{"formula": "substitutional Al on W sites at the WSi2(110)/TaN(0001) interface (tetragonal WSi2, Ta-terminated WC-type TaN)", "case": "one solute atom per 0.71 nm², matched at 4:9 surface cells, rotated by 0.2°, TaN strained by 3.1% and 2.3%", "xc": "r2SCAN", "remark": "this method missed its lab check; an idealized interface, with no sites tried inside the TaN; the host has moments that may be an artifact; the conductor would break within itself first", "free-surface minus interface segregation energy per solute atom (Rice-Wang, negative = embrittling), with the solute on the WSi2 fracture surface [eV]": -1.24, "shift in the work of separation per unit interface area due to segregation, for cleavage leaving the solute on WSi2 [J/m^2]": -0.28}
{"formula": "amorphous Ga-Zn oxide (Ga:Zn = 1:5)", "case": "H atom (neighbours Zn at 1.70 Å (which has 2 O), Zn at 2.04 Å (3 O), Zn at 2.05 Å (5 O); nearest O at 2.50 and 2.55 Å) at an O vacancy with one H 2.4 Å away (charge -1; as H on metal; the missing O was bonded to 4 Zn; the metals nearest to the vacant site are Zn at 1.6 Å, Zn at 1.6 Å, Zn at 1.8 Å, Zn at 2.3 Å and Zn at 3.2 Å)", "xc": "HSE06 on r2SCAN geometries", "remark": "such values missed their lab check, which had only other elements; a learned potential made the glass; the structure isn't a minimum in HSE06; it may ionize in a larger cell; metals trap two of the electrons, and in HSE06 such forms are almost never as stable as charge +1", "²H quadrupole coupling constant C_Q [MHz]": 0.045, "quadrupolar asymmetry": 0.22}
{"formula": "HfO4Zr", "sg": "Pc", "case": "Co-on-Hf substitution (CoHf), polar orthorhombic phase, Hf and Zr in alternate (001) planes, charge -1, spin 2, about C1 symmetry, nucleus: Zr with 7 O at 2.00 to 2.29 Å, 3.54 Å from the atom with the most spin", "xc": "HSE06", "remark": "not checked against measurements; the sign means little, as η is near 1", "⁹¹Zr quadrupole coupling constant CQ [MHz]": -23.4, "η_EFG": 0.94}
{"formula": "α-AlF3(01-12) at its sixfold site", "case": "reaction Al* + F* + SiBr4(g) → AlBr* + SiFBr3(g) at a top Al atom (originally bonded to 6 F), 1.92 nm² cell", "xc": "r2SCAN+rVV10", "remark": "not checked against measurements", "ΔE of ligand uptake [eV]": -0.17}